Calculated properties

Crystal; System; Method; Remark; ΔE_rem (minimum over sites found, any ligands supplied by the surface) [eV]
slab of GaN(0001) passivated with NH2 on ¾ of its uppermost Ga atoms and NH3 on the remaining ¼, at an added HCl coverage of 5.7 per nm²; removal of one surface atom as NH3(g), surface area of 1.05 nm² per cell; r2SCAN+rVV10; "not checked against measurements; a rebuilt layer, which a real surface needn't reach; an upper bound; the polar slab has an unscreened field"; 2.02